CrSnO4 (P21/c) / r²SCAN / absolute value of the spin moment μ_S at the Cr site (SOC included) 1.78 Bohr magnetons / total spin magnetization with SOC 2.00 μB per formula unit
VWO4 (Cmmm) / r2SCAN+U / absolute value of the spin moment μ_S at the V site (SOC included) 1.55 Bohr magnetons / absolute value of the spin moment μ_S at the W site (SOC included) 0.49 Bohr magnetons / total spin magnetization with SOC 2.98 μB per formula unit
CmHCl2 (R3m) / r2SCAN+rVV10 / size of the spin moment μ_S per curium atom with spin-orbit interaction included 6.07 Bohr magnetons
trigonal NiPt2O6 (P-31m) / r²SCAN / absolute value of the spin moment μ_S at the Ni site (SOC included) 1.74 Bohr magnetons / absolute value of the spin moment μ_S at the Pt site (SOC included) 0.22 Bohr magnetons / absolute value of the spin moment μ_S at the O site (SOC included) 0.24 Bohr magnetons / total spin magnetization with SOC 3.83 μB per formula unit
tetragonal Bi2FeO6 (P42/mnm) / r2SCAN+U / absolute value of the spin moment μ_S at the Fe site (SOC included) 3.96 Bohr magnetons / total spin magnetization with SOC 4.46 μB per formula unit
TiTa2O6 (P42/mnm) / r²SCAN / absolute value of the spin moment μ_S at the Ti site (SOC included) 0.89 Bohr magnetons
trigonal NiPtIrO6 (P-31c) / r²SCAN / absolute value of the spin moment μ_S at the Ni site (SOC included) 1.50 Bohr magnetons / absolute value of the spin moment μ_S at the Ir site (SOC included) 0.81 Bohr magnetons / absolute value of the spin moment μ_S at the O site (SOC included) 0.15 Bohr magnetons / total spin magnetization with SOC 0.71 μB per formula unit
monoclinic BiCmCl6 (C2) / r2SCAN+rVV10 / size of the spin moment μ_S per curium atom with spin-orbit interaction included 6.51 Bohr magnetons / total spin magnetization with SOC 6.84 μB per formula unit
tetragonal CoMnTe2 (P-4m2) / r2SCAN+rVV10 / absolute value of the spin moment μ_S at the Co site (SOC included) 2.02 Bohr magnetons / absolute value of the spin moment μ_S at the Mn site (SOC included) 3.88 Bohr magnetons
cubic V6PtGa (Pm-3) / r²SCAN / absolute value of the spin moment μ_S at the V site (SOC included) 0.56 Bohr magnetons
Sr2FePtO6 (P21/c) / r2SCAN+U / absolute value of the spin moment μ_S at the Fe site (SOC included) 3.93 Bohr magnetons / absolute value of the spin moment μ_S at the Pt site (SOC included) 0.31 Bohr magnetons / absolute value of the spin moment μ_S at the O site (SOC included) 0.16 Bohr magnetons / total spin magnetization with SOC 5.64 μB per formula unit
triclinic AuZrF6 (P-1) / r2SCAN+rVV10 / absolute value of the spin moment μ_S at the Au site (SOC included) 0.58 Bohr magnetons